Computed values

Compound & System & Functional & Remark & Smallest principal component of the static permittivity tensor & Intermediate principal static dielectric constant & Maximum principal static relative permittivity \\
\hline
rutile-phase TiO2 containing 1 Ca and 2 Ta in place of Ti atoms per 16 formula units & lowest arrangement found, stress-free, space group P1, the ideal rutile cell's axes a ≤ b, single domain at 0 K and fixed strain & r²SCAN+rVV10 with PBEsol's Born charges and ε∞ & this method missed its lab check; the rutile cell can't hold a distortion that may lower it; functionals disagree on how polar it is; the cell is polar, so this may be a frozen ferroelectric's response; undoped rutile TiO2 comes out much too soft & 133 & 139 & 249 \\
rutile TiO2 with 1 Sc for Ti and 1 interstitial H in 16 formula units & lowest arrangement found, stress-free, space group P1, the ideal rutile cell's axes a ≤ b, single domain at 0 K and fixed strain & DFT-LDA & the same calculation in r2SCAN+rVV10 missed its lab check; the rutile cell can't hold a distortion that may lower it; functionals disagree on how polar it is; the cell is polar, so this may be a frozen ferroelectric's response; undoped rutile TiO2 comes out much too soft & 113 & 141 & 259 \\
(Pb, H) co-doped anatase TiO2 (1 Pb_Ti + 2 H_i in 8 f.u.) & lowest arrangement found, stress-free, space group P2, the ideal anatase cell's axes a ≤ b, single domain at 0 K and fixed strain & DFT (PBEsol) & the same calculation in r2SCAN+rVV10 missed its lab check & 28.8 & 35.9 & 40.2 \\
perovskite SrTiO3 with 1 Sr replaced by Mg in a supercell of 4 formula units & stress-free, space group Pm, pseudocubic axes a ≤ b ≤ c, single domain at 0 K and fixed strain & r²SCAN+rVV10 with PBEsol's Born charges and ε∞ & this method missed its lab check; the cell is polar, so this may be a frozen ferroelectric's response; omits the quantum motion that keeps real SrTiO3 non-polar & 23.2 & 59.0 & 106 \\